Computed values

1. HfMn$_{2}$Pd$_{9}$ in P4/mmm, #123: DFT (r2SCAN) elastic constant (C11) 225 GPa, elastic constant (C12) 138 GPa, elastic constant (C13) 144 GPa, elastic constant (C33) 218 GPa, elastic constant (C44) 95.5 GPa, elastic constant (C66) 92.0 GPa
2. Sc$_{3}$CSe$_{2}$ in C2/m, #12: DFT (r2SCAN) elastic constant (C44) 73.8 GPa, elastic constant (C55) 76.2 GPa, elastic constant (C66) 78.9 GPa, elastic constant (C15) -12.2 GPa, elastic constant (C25) 13.8 GPa, elastic constant (C35) 0.8 GPa
3. La$_{3}$Si$_{5}$ in Cmcm, #63: DFT (r2SCAN) elastic constant (C11) 143 GPa, elastic constant (C12) 46.9 GPa, elastic constant (C13) 39.7 GPa, elastic constant (C22) 120 GPa, elastic constant (C23) 52.8 GPa, elastic constant (C33) 162 GPa
4. Au$_{5}$In$_{4}$Ge in P1, #1: DFT (r2SCAN) elastic constant (C44) 9.9 GPa, elastic constant (C55) 16.2 GPa, elastic constant (C66) 14.4 GPa, elastic constant (C14) -0.1 GPa, elastic constant (C15) -1.2 GPa, elastic constant (C16) -0.5 GPa